Task: estimate the HSE06 result for CaCoOS in No. 186.
Answer: theoretical E$_g$^dir 3.35 eV

Q: What does HSE06 give for TbYCr$_2$O$_8$ in No. 22 (remark: 4f levels left out)?
A: The theoretical E$_g$^dir is 2.30 eV.

Q: What does GW (G0W0 from HSE06) give for YAl3C3 in P63/mmc?
A: The theoretical E$_g$^dir is 1.98 eV, the QP weight at the VBM is 0.78, the QP weight at the CBM is 0.81, the theoretical band gap including spin-orbit coupling is 0.91 eV and the theoretical lowest direct energy gap with spin–orbit effects is 1.97 eV.

Task: estimate the HSE06 result for Ce$_3$ZrO$_7$ in No. 63.
Answer: theoretical E$_g$^dir 0.42 eV

Q: What does HSE06 give for Na$_2$Mn$_2$Br$_7$ in No. 12?
A: The theoretical E$_g$^dir is 0.90 eV.

Task: estimate the HSE06 result for Pr$_2$HfS$_5$ in No. 62 (remark: 4f levels left out).
Answer: theoretical E$_g$^dir 1.79 eV, theoretical band gap including spin-orbit coupling 1.76 eV and theoretical lowest direct energy gap with spin–orbit effects 1.76 eV

Task: estimate the HSE06 result for Ba3In2Se6 in C2/c.
Answer: theoretical E$_g$^dir 2.79 eV and theoretical band gap including spin-orbit coupling 2.70 eV

Q: What does r2SCAN give for germylrubidium (RbGeH$_3$) in No. 11?
A: The theoretical E$_g$^dir is 2.93 eV.

Q: What does HSE06 give for TlReF$_6$ in No. 166?
A: The theoretical E$_g$^dir is 1.97 eV.

Task: estimate the HSE06 result for RuC4O4 in Ibam.
Answer: theoretical E$_g$^dir 3.14 eV and theoretical band gap including spin-orbit coupling 3.11 eV

Task: estimate the HSE06 result for TlNbTeO$_6$ in No. 46.
Answer: theoretical E$_g$^dir 4.40 eV, theoretical band gap including spin-orbit coupling 4.14 eV and theoretical lowest direct energy gap with spin–orbit effects 4.40 eV

Task: estimate the HSE06 result for MgFeTi(PO4)3 in R3c.
Answer: theoretical E$_g$^dir 4.13 eV

Q: What does HSE06 give for monoclinic thulium nickelate (remark: 4f levels left out)?
A: The theoretical E$_g$^dir is 1.39 eV.

Task: estimate the HSE06 result for Cu$_2$Al$_2$TeS$_3$ in No. 5.
Answer: theoretical E$_g$^dir 2.38 eV, theoretical band gap including spin-orbit coupling 2.35 eV and theoretical lowest direct energy gap with spin–orbit effects 2.35 eV

Q: What does HSE06 give for CaIn$_2$SnBr$_6$ in No. 146?
A: The theoretical E$_g$^dir is 3.46 eV, the theoretical band gap including spin-orbit coupling is 3.41 eV and the theoretical lowest direct energy gap with spin–orbit effects is 3.41 eV.

Q: What does HSE06 give for TlAlF4 in I4/mcm?
A: The theoretical E$_g$^dir is 5.42 eV, the theoretical band gap including spin-orbit coupling is 5.18 eV and the theoretical lowest direct energy gap with spin–orbit effects is 5.18 eV.